[r²SCAN] YHg (Pm3̄m), neutral vacancy on the Y sublattice (VY), 32 atoms/cell: avg. 1NN radial relaxation around the defect (+ outward, − inward) = 0.063 Å, maximum host-atom displacement = 0.184 Å
[GLLB-SC] Hf₃S₄Se₂ (C2/m), sheet, 1L nanosheet: calculated minimum direct energy gap = 1.789 eV